First-principles data

With MACE-MPA-0 (machine-learned potential), we obtain for Sc$_3$InS$_6$ (R3) an incompressibility of 76 GPa.
Calculations on a neutral Sn vacancy (site 2 of 4) in AuCu$_3$Sn$_4$ (P-3m1) (48-atom host supercell) with DFT-r2SCAN yield an average DOS within approximately ±0.4 eV of the Fermi level of 0.331 states/eV per atom.
Calculations on Ba2AgAuPb12 (I4/mmm) with DFT-PBEsol yield an average DOS within approximately ±0.4 eV of the Fermi level of 0.403 states/eV per atom and a BaAgPb$_6$–BaAuPb$_6$ mixing energy (P4/mmm endmembers as reference) of -0.484 meV per atom.
With DFT-r2SCAN, we obtain for an As-on-Bi substitution in Zr$_6$BiSb (Pm-3) (substituted fraction x = 1/4) a unit cell dimension a of 5.623 Å, a ⟨d⟩ from the doped site to its 12 NNs of 3.048 Å and a relative change in volume per atom of -1.447 %.
Calculations on Ba$_4$Mg$_4$Bi$_2$SbAsH$_4$ (Pm) with PET-OMAD-S (machine-learned potential) yield a polycrystalline transverse sound velocity of 1.936 km/s and a Debye temperature from elastic constants of 220.2 K.
With HSE06@PBE, we obtain for the Na$_3$BiO$_4$ (010) surface (P2/c) (slab thickness = 13.4 Å) an ionization energy of 6.10 eV.
Calculations on a neutral Cd vacancy in Cd$_2$Hg$_5$Te$_7$ (I-4m2) (28-atom host supercell) with DFT-r2SCAN yield an average displacement of first-nearest-neighbor atoms away from the defect site of -0.236 Å and a largest displacement of a host atom of 0.262 Å.
Calculations on WRuGe$_2$ (Fm-3m) with HSEsol+SOC yield an average DOS within approximately ±0.2 eV of the Fermi level of 1.019 states/eV per atom and a Fermi-surface average of v$_F$ of 3.628 10⁵ m/s.
With DFT-PBEsol, we obtain for La$_2$Pd$_2$Zn (C2/m) an incompressibility of 85 GPa.
Calculations on the (11-20) surface of CdHg4Se2Te3 (R3m) (6.8 Å film) with DFT-r2SCAN yield an ionization energy of 5.32 eV.
Calculations on the Ga$_5$AlN$_3$Sb$_3$ (010) surface (Cm) (slab thickness = 11.1 Å) with DFT-r2SCAN yield an electron affinity (EA) of 3.91 eV.
Calculations on a two-dimensional crystal of TlHCl$_2$ (P2$_1$/m) (1-layer) with DFT (LDA) yield an ionization energy of 6.66 eV.
Calculations on a (100) slab of Ba$_2$CdB$_2$O$_6$ (thickness: approx. 8 Å) with DFT (LDA) yield an ionization energy of 4.42 eV.
Calculations on Cu2CdGeS3Te (Cm) with r2SCAN+SOC yield a conduction-band effective mass of 0.12 mₑ.
Calculations on Zr$_5$TiBSb$_2$ (Amm2) with DFT-PBEsol yield a cell volume per atom of 19.4 Å^3/atom.
With DFT-r2SCAN, we obtain for SrMg$_2$Cu$_2$Sn$_2$ (R-3m) an average DOS within approximately ±0.4 eV of the Fermi level of 0.208 states/eV per atom.
With DFT-HSE06, we obtain for a neutral Si vacancy (site 3 of 3) in La$_2$Pd$_3$InSi$_4$ (P-4m2) (30 atoms per supercell, pure elements as reference) (remark: doubtful: it includes the strain energy of another functional's geometry) an E$_f$ of 1.34 eV.
With DFT-HSE06, we obtain for a neutral Sr vacancy in ordered SrPd$_2$Ge$_{1.5}$Si$_{0.5}$ (P-4m2) (30-atom host supercell) an average DOS within approximately ±0.4 eV of the Fermi level of 0.431 states/eV per atom.
With MACE-MPA-0 (machine-learned potential), we obtain for CaZr$_2$TeO$_8$ (Cmmm) a Hill shear modulus of 70.76 GPa, a VRH Young's modulus of 184.1 GPa and a Poisson's ratio (Voigt–Reuss–Hill average) of 0.300.
With r2SCAN-L, we obtain for the YRh$_2$Zn$_2$ (100) surface (P4/mbm) (slab thickness = 14.4 Å) (remark: doubtful: it includes the strain energy of another functional's geometry) a surface energy per unit area of 1.71 J/m2.
With DFT-r2SCAN, we obtain for a neutral Pd-on-Cu antisite (site 3 of 4) in PdAu2Cu4Sn5 (P3m1) (36-atom cell, from the pure elements) an E$_f$ of -0.42 eV.
Calculations on a neutral Ni vacancy in Na$_4$NiTeO$_6$ (P-1) (48-atom host supercell) with r2SCAN+rVV10 yield a net μ$_{spin}$ per cell of 6 Bohr magnetons and a largest local magnetic moment (spin contribution) of 1.892 Bohr magnetons.
With HISS, we obtain for Hf6PdSb (Pm-3) an average DOS within approximately ±0.4 eV of the Fermi level of 0.648 states/eV per atom.
Calculations on the (100) surface of Ca4PdIn (C2/c) (8.5 Å film) with vdW-DF2 yield a theoretical energy band gap of 0.00 eV.